Simulation summary

Within transition-state theory on optB88-vdW//r²SCAN+rVV10, the reaction HfCp2Me2 → C12H15Hf* + H* (by C-H scission; HfCp2Me2 = bis(cyclopentadienyl)dimethylhafnium) at a full inhibitor layer of 3-hexyne (bound by hexyne → C6H9* + ½ H2; 3.2 per nm²), less one molecule per cell, on pristine Ru(0001) (1.57 nm² cell, gas at 10 Pa) (remark: not checked against measurements; assumes that the H is carried off; with estimated vibrations) is found to have a log10 of the site-normalized net reaction rate in s⁻¹ at 150 °C, with competing channels neglected of -15.6, a log10 of the site-normalized net reaction rate in s⁻¹ at 250 °C, with competing channels neglected of -13.3 and a log10 of the site-normalized net reaction rate in s⁻¹ at 350 °C, with competing channels neglected of -11.7.

Within transition-state theory on r²SCAN+rVV10, the reaction Si(nPr)Cl3 → Si(nPr)Cl2* + Cl* (Si(nPr)Cl3 = trichloro(propyl)silane) on amorphous HfO2 film surface with an areal OH density of 6.7/nm² (1.19 nm² cell, gas at 10 Pa) (remark: this method missed its lab check on sticking probabilities; a lower path may exist; includes a rearrangement of the surface; one patch of a glass that a learned potential made; other bonds change too; the product can fall back, so it assumes a further step that takes 1 s; with estimated vibrations) is found to have a log10 of the site-normalized net reaction rate in s⁻¹ at 150 °C, with competing channels neglected of 2.1, a log10 of the site-normalized net reaction rate in s⁻¹ at 250 °C, with competing channels neglected of 1.1, a log10 of the site-normalized net reaction rate in s⁻¹ at 350 °C, with competing channels neglected of -1.1 and a log10 of the site-normalized net reaction rate in s⁻¹ at 450 °C, with competing channels neglected of -3.0.

Within transition-state theory on r²SCAN+rVV10, the reaction [C8H17S]* + Mo(CO)6 → [C8H17S]Mo(CO)5* + CO at a full inhibitor layer of 1-octanethiol (bound by OctSH → C8H17S* + ½ H2; 6.1 per nm²) on pristine W(110) (1.48 nm² cell, gas at 10 Pa) (remark: not checked against measurements; from a constrained structure, not a true saddle; the final products' energy is unknown; with estimated vibrations) is found to have a log10 of the site-normalized net reaction rate in s⁻¹ at 150 °C, with competing channels neglected of -47.9, a log10 of the site-normalized net reaction rate in s⁻¹ at 250 °C, with competing channels neglected of -39.3 and a log10 of the site-normalized net reaction rate in s⁻¹ at 350 °C, with competing channels neglected of -33.3.

Within transition-state theory on r²SCAN+rVV10, the reaction Ru(tmm)(CO)3 → Ru(tmm)(CO)2* + CO* (Ru(tmm)(CO)3 = tricarbonyl(trimethylenemethane)ruthenium) at a full inhibitor layer of imidazole (bound by imidazole → C3H3N2* + ½ H2; 3.9 per nm²) on bare TiN(100) (1.78 nm² cell, gas at 10 Pa) (remark: not checked against measurements; from a constrained structure, not a true saddle; other bonds change too; the inhibitors move aside, over an unknown barrier; the product can fall back, so it assumes a further step that takes 1 s; with estimated vibrations) is found to have a log10 of the site-normalized net reaction rate in s⁻¹ at 150 °C, with competing channels neglected of -25.3, a log10 of the site-normalized net reaction rate in s⁻¹ at 250 °C, with competing channels neglected of -23.1 and a log10 of the site-normalized net reaction rate in s⁻¹ at 350 °C, with competing channels neglected of -21.6.

Within transition-state theory on r²SCAN+rVV10, the reaction O-[C6H11]* + Hf(NMe2)4 → O-Hf(NMe2)3* + [C6H11]NMe2* (Hf(NMe2)4 = tetrakis(dimethylamido)hafnium) at a full inhibitor layer of 3-hexyne (bound by hexyne + H* → C6H11*; 2.8 per nm²), less one molecule per cell, on OH-terminated wz-CoO(0001), 5.7 bridge-bonded OH per nm², a model for cobalt's native oxide (1.40 nm² cell, gas at 10 Pa) (remark: not checked against measurements; an unconfirmed saddle; the product can fall back, so it assumes a further step that takes 1 s; with estimated vibrations) is found to have a log10 of the site-normalized net reaction rate in s⁻¹ at 150 °C, with competing channels neglected of -13.7, a log10 of the site-normalized net reaction rate in s⁻¹ at 250 °C, with competing channels neglected of -14.1 and a log10 of the site-normalized net reaction rate in s⁻¹ at 350 °C, with competing channels neglected of -15.3.

Within transition-state theory on rev-vdW-DF2//r²SCAN+rVV10, the reaction Ru(EtCp)(NC4H4) → Ru(NC4H4)* + EtCp* (Ru(EtCp)(NC4H4) = (ethylcyclopentadienyl)(pyrrolyl)ruthenium) on pristine Pt(111) (1.07 nm² cell, gas at 10 Pa) (remark: this method missed its lab check on sticking probabilities; a lower, reacted state exists; crowded by its periodic images; its electronic state is in doubt; with estimated vibrations) is found to have a log10 of the site-normalized net reaction rate in s⁻¹ at 150 °C, with competing channels neglected of 2.4, a log10 of the site-normalized net reaction rate in s⁻¹ at 250 °C, with competing channels neglected of 3.8, a log10 of the site-normalized net reaction rate in s⁻¹ at 350 °C, with competing channels neglected of 3.5 and a log10 of the site-normalized net reaction rate in s⁻¹ at 450 °C, with competing channels neglected of 1.8.

Within transition-state theory on ωB97M-V//r²SCAN+rVV10, the reaction O-H* + Ru(tmm)(CO)3 → O-Ru(CO)3(tmm·H)* (Ru(tmm)(CO)3 = tricarbonyl(trimethylenemethane)ruthenium) at a full inhibitor layer of (dimethylamino)dimethyl(octyl)silane (bound by SiMe2(nOct)(NMe2) + H* → SiC10H23* + C2H7N; 2.8 per nm²) on amorphous SiO2 film surface with an areal OH density of 4.1/nm² (1.45 nm² cell, gas at 10 Pa) (remark: not checked against measurements; from a constrained structure, not a true saddle; one patch of a glass that a learned potential made; the final products' energy is unknown; the slab has a lower form; with estimated vibrations) is found to have a log10 of the site-normalized net reaction rate in s⁻¹ at 150 °C, with competing channels neglected of -38.0, a log10 of the site-normalized net reaction rate in s⁻¹ at 250 °C, with competing channels neglected of -31.0 and a log10 of the site-normalized net reaction rate in s⁻¹ at 350 °C, with competing channels neglected of -26.3.

The reaction Ir(MeCp)(chd) → C12H14Ir* + H* (by C-H scission; Ir(MeCp)(chd) = (1,3-cyclohexadiene)(methylcyclopentadienyl)iridium) on pristine Cu(111) (0.88 nm² cell, gas at 10 Pa) was studied in transition-state theory on rev-vdW-DF2//r²SCAN+rVV10 (remark: this method missed its lab check on sticking probabilities; assumes that the H is carried off; with estimated vibrations), where its log10 of the site-normalized net reaction rate in s⁻¹ at 150 °C, with competing channels neglected equals -4.9, its log10 of the site-normalized net reaction rate in s⁻¹ at 250 °C, with competing channels neglected equals -4.2, its log10 of the site-normalized net reaction rate in s⁻¹ at 350 °C, with competing channels neglected equals -3.6 and its log10 of the site-normalized net reaction rate in s⁻¹ at 450 °C, with competing channels neglected equals -3.2.

Within transition-state theory on rev-vdW-DF2//r²SCAN+rVV10, the reaction Ru(EtCp)* + H2 → RuH* + EtCpH on Si(100)-(2×1), with one H on each dimer atom, carrying the product of Si-H* + Ru(EtCp)(dmpd) → Si-Ru(EtCp)* + Hdmpd (1.18 nm² cell, gas at 10 Pa) (remark: not checked against measurements; other bonds change too; the product can fall back, so it assumes a further step that takes 1 s; the reference surface relaxed to a lower form; the saddle may be that of another motion) is found to have a log10 of the site-normalized net reaction rate in s⁻¹ at 150 °C, with competing channels neglected of -3.7, a log10 of the site-normalized net reaction rate in s⁻¹ at 250 °C, with competing channels neglected of -3.0, a log10 of the site-normalized net reaction rate in s⁻¹ at 350 °C, with competing channels neglected of -2.6 and a log10 of the site-normalized net reaction rate in s⁻¹ at 450 °C, with competing channels neglected of -1.2.

The reaction Al(iBu)3 → C12H26Al* + H* (by C-H scission; Al(iBu)3 = triisobutylaluminium) at a full inhibitor layer of butanethiol (bound by BuSH → C4H9S* + ½ H2; 5.9 per nm²), less one molecule per cell, on bare Mo(110) (1.54 nm² cell, gas at 10 Pa) was studied in transition-state theory on r²SCAN+rVV10 (remark: not checked against measurements; an unconfirmed saddle; assumes that the H is carried off; with estimated vibrations), where its log10 of the site-normalized net reaction rate in s⁻¹ at 150 °C, with competing channels neglected equals -10.7, its log10 of the site-normalized net reaction rate in s⁻¹ at 250 °C, with competing channels neglected equals -9.4 and its log10 of the site-normalized net reaction rate in s⁻¹ at 350 °C, with competing channels neglected equals -8.4.

Within transition-state theory on optB88-vdW//r²SCAN+rVV10, the reaction [C6H6N]* + Ru(EtCp)2 → EtCp* + [C6H6N]Ru(EtCp) (Ru(EtCp)2 = bis(ethylcyclopentadienyl)ruthenium) at a full inhibitor layer of aniline (bound by aniline + OH* → C6H6N* + H2O; 3.3 per nm²), less one molecule per cell, on (0001) facet of hexagonal La2O3 bearing 10.0 hydroxyl (OH) groups per square nanometer (1.20 nm² cell, gas at 10 Pa) (remark: not checked against measurements; from a constrained structure, not a true saddle; the constraint may raise the top; the slab has a lower form; the surface has many forms, and lower ones may exist; the true top may be higher; with estimated vibrations) is found to have a log10 of the site-normalized net reaction rate in s⁻¹ at 150 °C, with competing channels neglected of -37.7, a log10 of the site-normalized net reaction rate in s⁻¹ at 250 °C, with competing channels neglected of -30.8 and a log10 of the site-normalized net reaction rate in s⁻¹ at 350 °C, with competing channels neglected of -26.1.

Within transition-state theory on r²SCAN+rVV10, the reaction MoCl5 → MoCl4* + Cl* at a full inhibitor layer of butanal (bound by butanal + H* → C4H9O*; 3.0 per nm²), less one molecule per cell, on hydroxylated m-ZrO2(-111) surface (4.5 bridging OH/nm²) (1.33 nm² cell, gas at 10 Pa) (remark: not checked against measurements; an unconfirmed saddle; in the adsorbed product the ligand only bridges to the surface; other bonds change too; the true top may be higher; with estimated vibrations) is found to have a log10 of the site-normalized net reaction rate in s⁻¹ at 250 °C, with competing channels neglected of 4.1, a log10 of the site-normalized net reaction rate in s⁻¹ at 400 °C, with competing channels neglected of 4.1 and a log10 of the site-normalized net reaction rate in s⁻¹ at 550 °C, with competing channels neglected of 4.0.